PBEsol, with HSE06's band energies gives delafossite CuInO2 [R-3m] (carriers: electrons) an acoustic phonons' share of the electrons' resistance, to the nearest 5% of 0.00 % and an electrons' density-of-states mass on HSE06's bands of 0.46 mₑ.

PBEsol, with the gap widened to HSE06's gives ZnAl$_{2}$SnAs$_{4}$ [I$\bar{4}$] (carriers: electrons) an electronic permittivity with the gap widened to HSE06's of 10.1 and a static permittivity with the gap widened to HSE06's of 12.1.

HSE06+D3 gives LaGaSb$_{2}$ [C222$_{1}$] a net magnetic moment of 0.00 μB/atom.

r2SCAN gives LaRh$_{3}$Ga$_{2}$ [P6/mmm] a bulk modulus of 152 GPa.

isotropic Eliashberg theory in r²SCAN predicts that HfTaNb$_{2}$C$_{3}$N [P4/mmm] has a superconducting temperature by isotropic Eliashberg theory of 18.4 K.

r2SCAN predicts that B3 aluminum monophosphide has an electronic permittivity by r2SCAN of 7.32. As measured, it has an electronic permittivity of 7.5 (zinc-blende).

r²SCAN+rVV10 gives LuHf$_{3}$NiRh$_{3}$Bi$_{4}$ [R3m] a formation energy of -0.71 eV/atom.

HSE06 gives LiIrMo$_{3}$O$_{8}$ [P6$_{3}$mc] (temperature: 300) a lattice thermal conductivity in its best direction at 300 K by the Boltzmann equation in HSE06 of 31.52 W/(m K), a mean lattice thermal conductivity with one isotope of each element at 300 K by the Boltzmann equation in HSE06 of 29.90 W/(m K), a share of the heat-carrying phonons' scattering that is by four-phonon collisions at 300 K by the Boltzmann equation in HSE06 of 1.4 %, a free path beyond which half of the heat is carried at 300 K by the Boltzmann equation in HSE06 of 158.0 nm, a lattice thermal conductivity along a at 300 K by the Boltzmann equation in HSE06 of 31.52 W/(m K) and a lattice thermal conductivity along b at 300 K by the Boltzmann equation in HSE06 of 31.52 W/(m K).